Q: What does r2SCAN+rVV10 give for the band of the Sn-H stretch of SnH3 bonded to Si (the lower in wavenumber of 2 such; one mode per cell) at the reacting site after the step SnH4(g) → SnH3* + H* (at the two atoms of one dimer (bare Si and bare Si)) on (2×1) reconstruction of clean Si(001) (simulation cell of 2.4 nm²) (remark: not checked against measurements; this method's intensities are noisy on Si and Ge, and weak ones by twofold or more; the product may have lower forms)?
A: The surface-normal component of the infrared intensity per cell is 0.1 km/mol.